r2SCAN run on Zr5TiPd10 (space group I4mm) finished: ΔEf = -0.7 eV per atom
LDA run on Al2GaPAs2 (space group Imm2), (010) surface, slab thickness = 11.9 Å (remark: doubtful: it includes the strain energy of another functional's geometry) finished: γ_surf = 0.9 J m⁻²
LDA run on YRh2Zn4 (space group P42/mnm), (100) surface, 14.7 Å film finished: WF = 4.1 eV
TASK run on PbCd2STe2 (space group P3m1), (11-20) surface, slab thickness = 7.0 Å finished: CBM depth below vacuum = 2.7 eV
r2SCAN run on inverse Heusler Fe2CoGe, Mo on the Ge site, doped with 12.5% molybdenum finished: DOS within ~0.4 eV of EF = 0.575 states/eV per atom, degree of spin polarisation around EF = -32.71 %, net spin magnetic moment per cell = 46.66 Bohr magnetons, max. atomic spin moment ms = 2.951 Bohr magnetons
r2SCAN run on Pb4CdTe5, (100) film, about 8 Å thick ({322} on the underlying cubic axes), with Se for the outermost Te finished: CBM depth below vacuum = 4.0 eV
BEEF-vdW run on CoAl3 (space group P63/mmc), (0001) surface, 15.0 Å film finished: WF = 4.0 eV
PET-OMat-S (machine-learned potential) run on Mn2Cl2BrI (space group Cm), In substituting for Mn (next to 3 Br and 3 Cl), 1 in 8 (remark: doubtful: it includes the strain energy of another functional's geometry) finished: substitution energy = 0.6 eV
vdW-DF-cx run on CaMgP2Se6 (space group R3), 2D form, 1-layer slab finished: CBM effective mass = 0.49 m_e
HSE06 run on LiSbF6 (space group R-3), (10-10) surface, slab thickness = 4.5 Å finished: CBM depth below vacuum = 5.9 eV
PBEsol run on LaRhSn (space group P-62m), (10-10) surface, slab thickness = 12.8 Å finished: DOS within ~0.2 eV of EF = 0.697 states/eV per atom
LDA run on Sn3SSe5 (space group P31m) finished: ΔEf = -0.4 eV per atom